Simulation summary

With PBEsol on HSE06 geometries, we obtain for Ti-site Co in anatase (TiO2) (charge +2, spin 3/2, about C1 symmetry, nucleus: Co with 6 O at 1.76 to 1.93 Å, part of the defect and with the most spin) (remark: not checked against measurements; a lower, rearranged state exists; another electronic state than HSE06's) a cobalt-59 electric quadrupole coupling constant eQV_zz/h of -44.9 MHz.